Simulation summary

Calculations on Nb substituting for Sc (11-fold site) in Sc5Ga2Si in Fmmm (1 in 20) with OFR2 yield an average DOS within approximately ±0.4 eV of the Fermi level of 1.024 states/eV per atom. Calculations on the Ag_Au defect (3-fold site) in Au6Sr2Ge3 in P31m (1/18 substitution) with HSE06 hybrid DFT yield an average DOS within approximately ±0.4 eV of the Fermi level of 0.340 states/eV per atom. Calculations on the Au_Pd defect in Ni7Pd in P4/mmm (25% Au-doped) with r2SCAN meta-GGA yield an average DOS within approximately ±0.4 eV of the Fermi level of 1.179 states/eV per atom, a spin polarisation of the electronic states near the Fermi level of -74.94 %, a net magnetic moment of the simulation cell (spin only) of 21.63 Bohr magnetons and a highest spin moment of any atom of 0.821 Bohr magnetons. With r2SCAN+SOC, we obtain for the La_i⁰ defect in Ta2La2O5Se2 in I4/mmm (33 atoms/cell) (remark: doubtful: the average over energy may be far from the value at the Fermi level itself, and can even change the other way) an average DOS within approximately ±0.4 eV of the Fermi level of 0.358 states/eV per atom.